DFT results

formula & symmetry & case & method & largest paramagnetic-state d-shell local moment at long times [μB] & highest instantaneous on-site magnetic moment of the d electrons [μB] \\
\hline
PdCoCaGe$_{2}$ & I$\bar{4}$m2, No. 119 & neutral point defect Va$_{Co}$, supercell size: 25 atoms & PBEsol+DMFT & 0.336 & 1.451 \\